* Ca8Zn6CdIn (Cmmm): N12 (remark: doubtful: it includes the strain energy of another functional's geometry) mixing energy relative to Ca4Zn3In and Ca4Zn3Cd in the I4/mmm structure 0.724 meV atom⁻¹
* WRu4Al3 (I4/mmm), (100) surface, 8.5 Å film: r²SCAN+SOC WF 4.87 eV